HgNa₂P₂Rb₂ (space group R-3m) was studied in PET-MAD-S 1.6+D3(BJ) (machine-learned potential) (remark: without LO-TO splitting), where its highest zone-center phonon frequency equals 343 cm⁻¹.
ZrNbMoCu (space group F-43m) was studied in MACE-MPA-0 (machine-learned potential), where its bulk modulus equals 154 GPa.
Ba₂Bi₂Ca (space group P-3m1) was studied in PBEsol+D3(BJ), where its volume equals 39.2 Å³ per atom.
SnZn (space group Pm-3m) was studied in HSE06 (remark: doubtful: it includes the strain energy of another functional's geometry), where its formation energy equals 0.22 eV per atom.
Within rVV10, BaBi₂O₄ (space group C2/m) ((100) in-plane biaxial strain of +2.4%, no out-of-plane cell relaxation) is found to have a computed smallest direct gap of 2.333 eV.
Pt₃Ru₂ (space group R-3m) (+1.6% (0001) biaxial strain) was studied in HSE06, where its volume equals 14.7 Å³ per atom.
Cd₂HfO₄ (space group C2/m) (+0.75% (001) biaxial strain) was studied in r²SCAN, where its computed band gap equals 2.24 eV.
CuGe₃NiO₈ (space group Cm) (-0.75% (100) biaxial strain) was studied in vdW-DF-C09, where its largest spin moment on one atom equals 1.538 μB.
AuCa₂CuO₄ (space group P4/mmm) was studied in PBEsol+DMFT, where its computed band gap equals 0.00 eV.
Within SevenNet-0+D3(BJ) (machine-learned potential), CsPdO6Br (space group P312) is found to have a formation energy of -0.32 eV per atom.
AlW₂ (space group I4/mcm) was studied in LDA, where its density of states within about 0.2 eV of the Fermi level equals 0.624 states/eV per atom.
C₃GeNb₃Sn (space group Amm2) was studied in PBEsol, where its density equals 6.339 g/cm³, its mean distance to the nearest neighbour equals 2.156 Å, its lattice constant a equals 3.429 Å, its lattice constant b equals 7.444 Å, its lattice constant c equals 10.39 Å and its mean distance from the Nb site to its first shell of neighbours equals 2.086 Å.
Within MACE-MPA-0 (machine-learned potential), Sc3C2 (space group P-3m1) is found to have a lowest optical phonon at the zone centre (negative if imaginary) of 131.8 cm⁻¹.
La2Ag2O5 (space group C2/m) (at 2 GPa) was studied in HSE12s, where its density of states within about 0.2 eV of the Fermi level equals 0.192 states/eV per atom.
Within MS-B86bl, Pt₂Se₆Ti (space group P-3m1) (at 6 GPa) is found to have a density of states within about 0.2 eV of the Fermi level of 0.241 states/eV per atom.
F₆FeV (space group R-3) (-2% (0001) biaxial strain) was studied in PBEsol+SOC, where its density of states within about 0.2 eV of the Fermi level equals 0.652 states/eV per atom, its largest spin moment on one atom equals 3.876 μB and its largest orbital moment on one atom, in size equals 0.069 μB.